Simulation summary

According to r2SCAN on HSE06 geometries, the point defect $\mathrm{Au_{Ge}}$ in argutite (germanium dioxide) (charge -1, spin 1, about D2h symmetry, nucleus: Ge with 6 O at 1.84 to 1.91 Å, 3.44 Å from the atom with the most spin, mean of 4 alike) has a quadrupole coupling eQVzz/h of ⁷³Ge of 10.4 MHz and a net spin on the atom (in its Voronoi cell) of 0.002 electrons.